First-principles data

| Formula | Space group | Theory | Heat of formation [eV atom⁻¹] |
|---|---|---|---|
| Mg3RhAg2 | P4/mmm | PET-MAD-S 1.6 (machine-learned potential) | -0.35 |